Computed values

We ran LAK ΔSCF on r²SCAN geometries on a Ga atom (with a share of the trapped electrons; neighbours O at 1.89, 1.90 and 1.99 Å; nearest metal Zn at 2.43 Å; 3.12 Å from the defect) at interstitial H (charge -1; as a hydroxyl; nearest metals Ga at 2.4 Å, Zn at 2.7 Å, Ga at 2.8 Å, Ga at 3.0 Å and Ga at 3.0 Å) in amorphous Ga-Zn mixed oxide with a molar Ga-to-Zn ratio of 2:1 (remark: not checked against measurements; a learned potential made the glass; metals trap two of the electrons; without the cell's charged background, about 0.2 eV higher per unit of positive charge) and found that its core-level Ga 2p binding-energy shift (relative to its element's mean in the defect-free film) is -0.70 eV.